compound & case & functional & remark & core-level C 1s binding-energy shift (relative to C bonded to 3 H and C in gaseous SiH2(NEt2)2) [eV] \\
\hline
(101) face of alpha-cristobalite SiO$_{2}$ carrying 4.9 hydroxyls per square nanometre as single silanols & C atom (in C4H12NO3Si; bonded to 3 H and C; one of 2 alike) of the adsorbed product of the step O-SiH2(NEt2)* + O3 → O-SiH(NEt2)(OOOH)* (earlier: SiH2(NEt2)2 binds at O-H and loses NEt2 as HNEt2), areal coverage of 0.61 per square nanometer & PBEsol ΔSCF on r2SCAN+rVV10 geometries & not checked against measurements; the product may have lower forms & -0.02 \\